DFT results

| crystal | space group | system | theory | remark | result |
|---|---|---|---|---|---|
| Ti2NbVSi3Pd | Pmm2 | m/n superlattice, m = 1, n = 1 | optB86b-vdW | doubtful: it includes the strain energy of another functional's geometry | formation energy per atom -0.47 eV per atom |
| WMoTi2Se8 | P-6m2 | m/n superlattice, m = 2, n = 2 | r²SCAN+D3(BJ) | - | formation energy per atom -0.91 eV per atom |
| Janus SnSSe | P3m1 | - | PBE+D3(BJ) | - | bulk modulus B_0 35 GPa |
| ordered NiS0.5Se0.5 | P-6m2 | - | DFT (PBE) | - | formation energy per atom -0.24 eV per atom |